| Formula | Space group | System | Method | Theoretical band gap [eV] |
|---|---|---|---|---|
| (11-20) PdNiF6 surface | R-3 | 7.4 Å film | HISS | 4.01 |